{"compound": "Mn3CAs", "space_group": "Cmcm", "method": "r2SCAN meta-GGA", "mean Mn Bader volume [Å3]": 10.6, "mean C Bader volume [Å3]": 10.8, "mean As Bader volume [Å3]": 19.3}
{"compound": "tetragonal rubidium sodium niobium telluride Rb2NaNbTe4", "space_group": "I-42m", "method": "HSE06 hybrid DFT", "calculated smallest direct band-gap energy Eg,dir [eV]": 1.56, "calculated E_gap with SO coupling [eV]": 1.41, "calculated smallest direct gap including spin–orbit coupling (SOC) [eV]": 1.41}
{"compound": "triclinic barium iron plutonium oxide Ba4FePu3O12", "space_group": "P-1", "method": "r2SCAN+U", "mean atoms-in-molecules (AIM) charge on Ba [e]": 1.58, "mean atoms-in-molecules (AIM) charge on Fe [e]": 1.91, "mean atoms-in-molecules (AIM) charge on Pu [e]": 2.43, "mean atoms-in-molecules (AIM) charge on O [e]": -1.29}
{"compound": "tetragonal intermetallic TiV4Al5", "space_group": "P4/mmm", "method": "r2SCAN meta-GGA", "magnetic moment per atom [μB/atom]": 0.00}
{"compound": "triclinic cobalt manganese sulfide CoMnS3", "space_group": "P-1", "method": "r2SCAN meta-GGA", "atomic volume [Å³/atom]": 16.5}
{"compound": "LaAuBi", "space_group": "P63/mmc", "method": "r2SCAN+rVV10", "Bi 6s orbital occupancy per atom": 1.7, "bismuth 6s band centre (filled states only, Fermi level at zero) [eV]": -11.37, "Bi 6p orbital occupancy per atom": 3.7, "bismuth 6p band centre (filled states only, Fermi level at zero) [eV]": -2.76}
{"compound": "tetragonal gold tin phosphide AuSn3P2", "space_group": "I4/mmm", "method": "r2SCAN meta-GGA", "atomic volume [Å³/atom]": 21.9}
{"compound": "cubic Cs4(O2)6Cl", "space_group": "Im-3", "method": "r2SCAN meta-GGA", "mean Cs Bader volume [Å3]": 38.9, "mean Cl Bader volume [Å3]": 47.9, "mean O Bader volume [Å3]": 15.0}
{"compound": "tetragonal intermetallic CaAu4Zn9", "space_group": "I4/mcm", "method": "r2SCAN meta-GGA", "ωp [eV]": 4.52, "rms Fermi velocity ⟨v_F²⟩^(1/2) [×10⁵ m/s]": 6.07, "ρ0 × λ [×10⁻¹⁶ Ω m²]": 15.7, "smallest principal plasma frequency [eV]": 4.31, "largest principal plasma frequency [eV]": 4.63, "ρλ product along the best axis [×10⁻¹⁶ Ω m²]": 15.2}
{"compound": "triclinic Ca5Y3Mn3Ti5O24", "space_group": "P1", "method": "HSE06 hybrid DFT", "calculated smallest direct band-gap energy Eg,dir [eV]": 2.06}
{"compound": "double perovskite strontium yttrium niobate", "method": "r2SCAN meta-GGA", "ratio of bulk to shear moduli (K/G)": 1.90, "speed of longitudinal sound waves [km/s]": 6.85, "shear wave velocity [km/s]": 3.81, "mean acoustic wave velocity [km/s]": 4.24, "Debye temperature θD [K]": 523, "minimum lattice thermal conductivity [W/m-K]": 1.4}
{"compound": "hexagonal yttrium iridium indium silicide Y3IrIn3Si2", "space_group": "P-62m", "method": "r2SCAN meta-GGA", "λ at the reflectance dip [nm]": 520, "reflectance R(λ_dip) [%]": 46}
{"compound": "jalpaite (Ag3CuS2)", "method": "r2SCAN meta-GGA", "mean atoms-in-molecules (AIM) charge on Ag [e]": 0.39, "mean atoms-in-molecules (AIM) charge on Cu [e]": 0.38, "mean atoms-in-molecules (AIM) charge on S [e]": -0.77}
{"compound": "monoclinic intermetallic PdGaSn3", "space_group": "C2/m", "method": "r2SCAN meta-GGA", "principal EFG component Vzz at the Pd site [×10²¹ V/m²]": 0.89, "palladium electric field gradient (EFG) asymmetry parameter": 0.57, "magnitude of the Pd quadrupole coupling constant [MHz]": 14.2, "highest Pd NQR frequency [MHz]": 4.03, "principal EFG component Vzz at the Ga site [×10²¹ V/m²]": 10.1, "gallium electric field gradient (EFG) asymmetry parameter": 0.43}
{"compound": "triclinic thallium cobalt bromide TlCoBr4", "space_group": "P-1", "method": "HSE06 hybrid DFT", "calculated band gap [eV]": 0.36}
{"compound": "YMo16O44", "space_group": "P1", "method": "r2SCAN+U", "energy above hull (E_hull) [meV/atom]": 3, "calculated density [g/cm³]": 4.06}